With r2SCAN, we obtain for CrN2 (P-6m2) an electron density of states mass of 1.8 m_e, an effective density of conduction states at 300 K of 6.3e+19 per cm³, a distance to the next conduction band of 1.46 eV, a hole mass of 0.65 m_e, a hole density of states mass of 1.0 m_e and an effective density of valence states at 300 K of 2.6e+19 per cm³. With r2SCAN+rVV10, we obtain for the potassium sodium thallium chloride K3Na2TlCl6 (No. 12) an electron density of states mass of 1.2 m_e, an effective density of conduction states at 300 K of 3.2e+19 per cm³, a distance to the next conduction band of 0.65 eV, a hole mass of 3.7 m_e, a hole density of states mass of 4.6 m_e and an effective density of valence states at 300 K of 2.5e+20 per cm³. With r2SCAN, we obtain for the calcium lead copper fluoride Ca2PbCuF8 (No. 2) an electron density of states mass of 9.3 m_e, an effective density of conduction states at 300 K of 7.1e+20 per cm³, a distance to the next conduction band of its spin of 3.14 eV, a distance to the conduction bottom of the other spin of 3.08 eV, a hole mass of 3.1 m_e and a hole density of states mass of 2.6 m_e. With r2SCAN, we obtain for the lithium barium gallium oxide LiBaGaO3 (No. 63) an electron density of states mass of 0.64 m_e, an effective density of conduction states at 300 K of 1.3e+19 per cm³, a distance to the next conduction band of 0.69 eV, a hole mass of 1.2 m_e, a hole density of states mass of 6.1 m_e and an effective density of valence states at 300 K of 3.8e+20 per cm³. Calculations on the strontium platinum hydride SrPtH3 (No. 15) with r2SCAN yield an electron density of states mass of 0.43 m_e, an effective density of conduction states at 300 K of 7e+18 per cm³, a distance to the next conduction band of 0.30 eV, a hole mass of 1.2 m_e, a hole density of states mass of 3.7 m_e and an effective density of valence states at 300 K of 1.8e+20 per cm³. Calculations on thallium(III) sulfide (Tl2S3) (No. 36) with r2SCAN+rVV10 yield an electron density of states mass of 0.31 m_e, an effective density of conduction states at 300 K of 4.3e+18 per cm³, a distance to the next conduction band of 0.56 eV, a hole mass of 1.6 m_e, a hole density of states mass of 3.0 m_e and an effective density of valence states at 300 K of 1.3e+20 per cm³. Calculations on CaTmInCl6 (P-31c) with r2SCAN+rVV10 yield an electron density of states mass of 3.0 m_e, an effective density of conduction states at 300 K of 1.3e+20 per cm³, a distance to the next conduction band of 0.00 eV, a hole mass of 1.0 m_e, a hole density of states mass of 0.99 m_e and an effective density of valence states at 300 K of 2.5e+19 per cm³. Calculations on the yttrium hafnium oxide Y2HfO5 (No. 62) with r2SCAN yield an electron density of states mass of 0.56 m_e, an effective density of conduction states at 300 K of 1e+19 per cm³, a distance to the next conduction band of 0.42 eV, a hole mass of 3.7 m_e, a hole density of states mass of 8.6 m_e and an effective density of valence states at 300 K of 6.4e+20 per cm³. With r2SCAN+U+rVV10, we obtain for Br2 Cl2 Mn1 Na2 (No. 65) an electron density of states mass of 5.2 m_e, an effective density of conduction states at 300 K of 3e+20 per cm³, a distance to the next conduction band of its spin of 0.34 eV, a hole mass of 1.5 m_e, a hole density of states mass of 5.8 m_e and an effective density of valence states at 300 K of 3.5e+20 per cm³. With r2SCAN+rVV10, we obtain for LuCmSe3 (No. 63) an electron density of states mass of 0.62 m_e, an effective density of conduction states at 300 K of 1.2e+19 per cm³, a distance to the next conduction band of its spin of 0.36 eV, a hole mass of 0.56 m_e, a hole density of states mass of 0.70 m_e and an effective density of valence states at 300 K of 1.5e+19 per cm³. With r2SCAN+U+rVV10, we obtain for the sodium strontium manganese iodide Na2SrMnI6 (No. 146) an electron density of states mass of 6.7 m_e, an effective density of conduction states at 300 K of 4.3e+20 per cm³, a distance to the next conduction band of its spin of 0.01 eV, a hole mass of 7.8 m_e, a hole density of states mass of 11 m_e and an effective density of valence states at 300 K of 9.2e+20 per cm³. Calculations on the cesium potassium thallium iodide CsK2TlI4 (No. 10) with r2SCAN+rVV10 yield an electron density of states mass of 0.71 m_e, an effective density of conduction states at 300 K of 1.5e+19 per cm³, a distance to the next conduction band of 0.65 eV, a hole mass of 2.8 m_e, a hole density of states mass of 4.8 m_e and an effective density of valence states at 300 K of 2.6e+20 per cm³. With r2SCAN, we obtain for Au1 O4 Sb1 (No. 9) an electron density of states mass of 0.42 m_e, an effective density of conduction states at 300 K of 6.9e+18 per cm³, a distance to the next conduction band of 0.38 eV, a hole mass of 2.2 m_e, a hole density of states mass of 6.4 m_e and an effective density of valence states at 300 K of 4.1e+20 per cm³. With r2SCAN, we obtain for Ca2 F8 Si1 (No. 12) an electron density of states mass of 0.60 m_e, an effective density of conduction states at 300 K of 1.2e+19 per cm³, a distance to the next conduction band of 1.16 eV, a hole mass of 8.0 m_e, a hole density of states mass of 13 m_e and an effective density of valence states at 300 K of 1.1e+21 per cm³. Calculations on Rb4AuO4 (I4/m) with r2SCAN yield an electron density of states mass of 7.3 m_e, an effective density of conduction states at 300 K of 4.9e+20 per cm³, a distance to the next conduction band of its spin of 2.72 eV, a distance to the conduction bottom of the other spin of 2.64 eV, a hole mass of 3.6 m_e and a hole density of states mass of 6.2 m_e. With r2SCAN+U, we obtain for the lithium manganese iron oxide Li3MnFeO6 (No. 5) an electron density of states mass of 4.3 m_e, an effective density of conduction states at 300 K of 2.3e+20 per cm³, a distance to the next conduction band of its spin of 0.01 eV, a distance to the conduction bottom of the other spin of 0.46 eV, a hole mass of 3.5 m_e and a hole density of states mass of 3.6 m_e. With r2SCAN+rVV10, we obtain for the zinc indium aluminum selenide Zn3InAlSe6 (No. 146) an electron density of states mass of 0.18 m_e, an effective density of conduction states at 300 K of 1.9e+18 per cm³, a distance to the next conduction band of 0.74 eV, a hole mass of 0.73 m_e, a hole density of states mass of 1.6 m_e and an effective density of valence states at 300 K of 5.1e+19 per cm³. Calculations on K2MoOS3 (Pnma) with r2SCAN+rVV10 yield an electron density of states mass of 1.5 m_e, an effective density of conduction states at 300 K of 4.5e+19 per cm³, a distance to the next conduction band of 0.03 eV, a hole mass of 1.9 m_e, a hole density of states mass of 3.2 m_e and an effective density of valence states at 300 K of 1.4e+20 per cm³. With r2SCAN+rVV10, we obtain for Na2LaAcTe4 (P2/m) an electron density of states mass of 0.82 m_e, an effective density of conduction states at 300 K of 1.9e+19 per cm³, a distance to the next conduction band of 0.04 eV, a hole mass of 1.0 m_e, a hole density of states mass of 2.6 m_e and an effective density of valence states at 300 K of 1e+20 per cm³. Calculations on the bismuth gallium sulfide BiGa2S4 (No. 126) with r2SCAN yield an electron density of states mass of 7.5 m_e, an effective density of conduction states at 300 K of 5.1e+20 per cm³, a distance to the next conduction band of 0.00 eV, a hole mass of 2.2 m_e, a hole density of states mass of 3.8 m_e and an effective density of valence states at 300 K of 1.9e+20 per cm³. With r2SCAN, we obtain for the lutetium copper oxide LuCuO2 (No. 166) an electron density of states mass of 0.72 m_e, an effective density of conduction states at 300 K of 1.5e+19 per cm³, a distance to the next conduction band of 2.81 eV, a hole mass of 2.6 m_e, a hole density of states mass of 14 m_e and an effective density of valence states at 300 K of 1.3e+21 per cm³. Calculations on the barium indium oxide Ba8In6O17 (No. 12) with r2SCAN yield an electron density of states mass of 0.42 m_e, an effective density of conduction states at 300 K of 6.9e+18 per cm³, a distance to the next conduction band of 0.77 eV, a hole mass of 1.4 m_e, a hole density of states mass of 2.2 m_e and an effective density of valence states at 300 K of 8e+19 per cm³. Calculations on CaRhIrO6 (P-31c) with r2SCAN yield an electron density of states mass of 7.9 m_e, an effective density of conduction states at 300 K of 5.6e+20 per cm³, a distance to the next conduction band of its spin of 0.00 eV, a hole mass of 5.9 m_e, a hole density of states mass of 8.2 m_e and an effective density of valence states at 300 K of 5.9e+20 per cm³. With r2SCAN, we obtain for the terbium dysprosium yttrium nitride Tb2DyYN4 (No. 10) an electron density of states mass of 0.56 m_e, an effective density of conduction states at 300 K of 1e+19 per cm³, a distance to the next conduction band of 0.00 eV, a hole mass of 0.49 m_e, a hole density of states mass of 1.2 m_e and an effective density of valence states at 300 K of 3.2e+19 per cm³.